pair of neutral He and Mg atoms in vacuum, head-on impact, CM-frame energies, lowest electronic state obtained / scalar-relativistic ωB97M-V (remark: not checked against measurements) / minimum interatomic separation R_min in a collision at 1000 eV: 0.1528 Å / minimum interatomic separation R_min in a collision at 3000 eV: 0.0743 Å
pair of neutral Rb and Cd atoms in vacuum, head-on impact, CM-frame energies, lowest electronic state obtained / scalar-relativistic MP2 (remark: not checked against measurements) / minimum interatomic separation R_min in a collision at 1000 eV: 0.678 Å / minimum interatomic separation R_min in a collision at 3000 eV: 0.4772 Å
pair of neutral Ne and Zr atoms in vacuum, head-on impact, CM-frame energies, lowest electronic state obtained / scalar-relativistic CCSD(T) (remark: not checked against measurements) / minimum interatomic separation R_min in a collision at 1 eV: 2.072 Å / minimum interatomic separation R_min in a collision at 3 eV: 1.763 Å / minimum interatomic separation R_min in a collision at 10 eV: 1.467 Å / minimum interatomic separation R_min in a collision at 30 eV: 1.200 Å / minimum interatomic separation R_min in a collision at 300 eV: 0.681 Å / minimum interatomic separation R_min in a collision at 1000 eV: 0.4676 Å
pair of neutral Ne and Ga atoms in vacuum, head-on impact, CM-frame energies, lowest electronic state obtained / scalar-relativistic MP2 (remark: not checked against measurements; less sure, as one determinant describes the pair poorly) / minimum interatomic separation R_min in a collision at 300 eV: 0.634 Å
pair of neutral Zr and Lu atoms in vacuum, head-on impact, CM-frame energies, lowest electronic state obtained / scalar-relativistic MP2 (remark: not checked against measurements; far from CCSD(T), as second order isn't enough) / minimum interatomic separation R_min in a collision at 10 eV: 1.636 Å / minimum interatomic separation R_min in a collision at 30 eV: 1.420 Å
an isolated pair of neutral Ar and Mo atoms, lowest electronic state found, head-on collision, by centre-of-mass energy / scalar-relativistic LDA (remark: not checked against measurements) / minimum interatomic separation R_min in a collision at 1000 eV: 0.556 Å / minimum interatomic separation R_min in a collision at 3000 eV: 0.3803 Å
pair of neutral H and Fe atoms in vacuum, head-on impact, CM-frame energies, lowest electronic state obtained / scalar-relativistic r2SCAN (remark: not checked against measurements) / minimum interatomic separation R_min in a collision at 1000 eV: 0.1526 Å / minimum interatomic separation R_min in a collision at 3000 eV: 0.0750 Å
an isolated pair of neutral Fe and Ge atoms, lowest electronic state found, head-on collision, by centre-of-mass energy / scalar-relativistic PBE0 (remark: not checked against measurements) / minimum interatomic separation R_min in a collision at 1 eV: 1.740 Å / minimum interatomic separation R_min in a collision at 3 eV: 1.649 Å / minimum interatomic separation R_min in a collision at 10 eV: 1.461 Å / minimum interatomic separation R_min in a collision at 30 eV: 1.246 Å / minimum interatomic separation R_min in a collision at 100 eV: 0.995 Å / minimum interatomic separation R_min in a collision at 300 eV: 0.771 Å
pair of neutral Ti and Co atoms in vacuum, head-on impact, CM-frame energies, lowest electronic state obtained / scalar-relativistic MP2 (remark: not checked against measurements; less sure, as one determinant describes the pair poorly; far from CCSD(T), as second order isn't enough) / minimum interatomic separation R_min in a collision at 1 eV: 1.289 Å / minimum interatomic separation R_min in a collision at 3 eV: 1.263 Å / minimum interatomic separation R_min in a collision at 10 eV: 1.192 Å
pair of neutral Li and Sc atoms in vacuum, head-on impact, CM-frame energies, lowest electronic state obtained / scalar-relativistic ωB97M-V (remark: not checked against measurements) / minimum interatomic separation R_min in a collision at 1 eV: 1.876 Å / minimum interatomic separation R_min in a collision at 3 eV: 1.521 Å / minimum interatomic separation R_min in a collision at 10 eV: 1.180 Å / minimum interatomic separation R_min in a collision at 30 eV: 0.921 Å / minimum interatomic separation R_min in a collision at 100 eV: 0.634 Å / minimum interatomic separation R_min in a collision at 300 eV: 0.4192 Å
pair of neutral Pd and Re atoms in vacuum, head-on impact, CM-frame energies, lowest electronic state obtained / scalar-relativistic PBE0 (remark: not checked against measurements; lacks spin-orbit coupling, which matters here) / minimum interatomic separation R_min in a collision at 1 eV: 1.910 Å / minimum interatomic separation R_min in a collision at 3 eV: 1.821 Å / minimum interatomic separation R_min in a collision at 10 eV: 1.645 Å / minimum interatomic separation R_min in a collision at 30 eV: 1.426 Å / minimum interatomic separation R_min in a collision at 100 eV: 1.181 Å
pair of neutral Mn and La atoms in vacuum, head-on impact, CM-frame energies, lowest electronic state obtained / scalar-relativistic Hartree-Fock (remark: not checked against measurements) / minimum interatomic separation R_min in a collision at 10 eV: 1.752 Å / minimum interatomic separation R_min in a collision at 30 eV: 1.397 Å / minimum interatomic separation R_min in a collision at 100 eV: 1.093 Å / minimum interatomic separation R_min in a collision at 300 eV: 0.859 Å / minimum interatomic separation R_min in a collision at 1000 eV: 0.621 Å / minimum interatomic separation R_min in a collision at 3000 eV: 0.4462 Å